Simulation summary

crystal  space group  system  method  remark  result  lab value
CoNiB  Fmmm, #69  -  GGA-PBE  -  formation enthalpy -0.25 eV per atom  -
ZnMnCl$_4$  Cmmm, #65  -  GGA-PBE  doubtful  largest local magnetic moment (spin contribution) 4.441 μB  -
Mn$_2$CaO$_4$  C2/c, #15  -  GGA-PBE  -  magnetization M 0.00 μ_B/atom  -
4H-silicon carbide  P6$_3$mc, #186  -  HSE  -  theoretical direct band gap 4.423 eV  SiC (3C, F-43m): smallest direct gap 6.0 eV (298 K)
GeSiO4  Cmmm  +1.2% uniaxial strain along [001]  GGA-PBEsol  -  theoretical band gap 2.99 eV  -
TaNbO5  Pm  -1.5% biaxial strain in the (001) plane  GGA-PBEsol  -  E$_{strain}$ 8.275 meV/atom; ⟨σ$_∥$⟩ (tension positive) -5.705 GPa  -
gadolinium scandate  P3m1, #156  -  DFT-LDA  -  formation enthalpy -3.83 eV per atom  -
MnZnO2  P3m1  +0.8% uniaxial strain along [1-100]  GGA-PBEsol  not the ground state  D(E) averaged from about 0.2 eV below to about 0.2 eV above E$_F$ 0.105 states/eV per atom; spin polarization near E$_F$ 78.18 %; largest local magnetic moment (spin contribution) 4.356 μB; E$_{strain}$ 0.176 meV/atom; uniaxial stress σ (positive in tension) 0.656 GPa  -
Be3ZnO3Se  Pm  -  SevenNet-0+D3(BJ) (machine-learned potential)  -  V/N 11.1 Å³/atom  -
platinum diarsenide  P$\bar{3}$m1, #164  initial symmetry C2/m  rSCAN  doubtful: it includes the strain energy of another functional's geometry  energy relative to the pyrite phase 391.5 meV/atom  -
tungsten  Fm$\bar{3}$m, #225  -  r2SCAN+rVV10  -  D(E) averaged from about 0.2 eV below to about 0.2 eV above E$_F$ 1.225 states/eV per atom; average Fermi velocity 4.842 10⁵ m/s  -
ZrSiC$_2$  R3m, #160  -  GGA-PBEsol  doubtful: the cell is unstable against strain in DFT  C$_{11}$ 282.7 GPa; C$_{12}$ 93.00 GPa; C$_{13}$ 96.58 GPa; C$_{33}$ 362.6 GPa; C$_{44}$ -18.19 GPa  -
cubic lanthanum cobalt oxide  -  P = 3 GPa  r²SCAN  doubtful: the gap is so narrow that the bands may be crossed or inverted  theoretical direct band gap 0.433 eV  LaCoO3 (perovskite, R-3c) at ambient pressure: band gap 0.8 eV (approximate value)
Au  Fm-3m  -  GGA-PBE  -  compression modulus 141 GPa  bulk modulus 180 GPa (fcc)
NbTa$_2$P$_3$  P$\bar{6}$2m, #189  -  SevenNet-l3i5 (machine-learned potential)  -  wavenumber of the lowest-lying optical phonon at the Brillouin zone centre (negative if imaginary) 110.1 cm⁻¹  -
BiNbO4  Pmn21  -  GGA-PBE  -  directionally averaged hole effective mass (harmonic mean) 1.371 m0  -